DFT results

formula & symmetry & theory & formation energy from the elements [eV atom⁻¹] & experiment \\
\hline
θ-TaN & P-6m2 & PBEsol & -1.36 & TaN (hexagonal): formation enthalpy -1.3 eV/atom (298 K) \\